DFT results

crystal  space group  theory  remark  S-wave velocity of the polycrystalline material [km/s]  Debye characteristic temperature from elastic data [K]
orthorhombic ordered BaRh2GaAs0.5P0.5  Amm2  PET-OMat-S (machine-learned potential)  -  2.224  264.2
monoclinic ordered La2S2Te0.5Se0.5  C2/m  GGA-PBEsol  -  1.782  185.5
B4P2AsSb  R3m  GFN1-xTB (tight binding)  -  4.948  685.5
In6GaP7  R3m  GGA-PBEsol  -  2.683  306.2
orthorhombic ordered CaCdSi0.5Ge0.5  Imma  GGA-PBEsol  -  2.641  307.8
Rb3La3S3Te2Se  Cm  GGA-PBEsol  -  2.042  210.0
monoclinic TaWAl2  Pm  HSE  -  2.836  375.3
tetragonal Be2SnPbSb4  I-4  PET-OMAD-S (machine-learned potential)  -  1.956  214.0
orthorhombic ordered Zr2Sn0.5Ge0.5  Imma  PET-OMat-S (machine-learned potential)  -  2.311  276.9
rhombohedral ordered In0.25Al0.75As0.5Sb0.5  R3m  AM05  -  2.618  287.4
Y2Ag3Pt3P2  Fmm2  PET-MAD-S 1.6 (machine-learned potential)  -  2.159  271.7
CuAgZnSiSe4  I-4  PET-OMat-S (machine-learned potential)  -  2.067  241.5
SrMn2Bi2  P-3m1  HSE  not the ground state  1.856  194.6
CsNa2SbSe3S  Cm  PET-OMat-S (machine-learned potential)  -  1.483  152.0
tetragonal NbMo5W2  P-4m2  PET-OMat-S (machine-learned potential)  -  2.791  366.1
monoclinic InAlBAs3  Cm  GGA-PBEsol  -  2.986  359.2
OsRu3Se8  R-3  r²SCAN  -  3.488  440.4
orthorhombic Rh2Ru  Immm  GGA-PBEsol  -  3.978  552.5
KRbGa2F6  P1  GGA-PBEsol  -  1.667  210.2
monoclinic Pd3Al2GaO6  C2/m  MACE-MPA-0 (machine-learned potential)  -  2.293  343.2
monoclinic ordered K0.5Rb1.5AgSb  Pm  GGA-PBEsol  -  1.369  138.2
monoclinic CaMgSe2  C2/m  GGA-PBEsol  -  1.927  214.4
monoclinic K2AuCoO4  Pm  GGA-PBEsol  -  1.905  240.1
orthorhombic Zr2AgIn  Pmmm  HSE  -  2.310  279.5